Formula	System	Method	Remark	Surface stress along the 6.76 Å cell edge (tensile positive) [N/m]	Surface stress ⊥ 6.76 Å cell edge (+ tensile, − compressive) [N/m]	Shear surface stress abs(f12) (axis 1 along the 6.76 Å lattice vector) [N/m]
isolated slab with 5 metal-atom layers built from bulk P21/c ZrO2 in the (-111) orientation	double-sided H2O adsorption, 6 per side per 44 Å² cell	r2SCAN+rVV10	not checked against measurements	1.64	1.08	0.27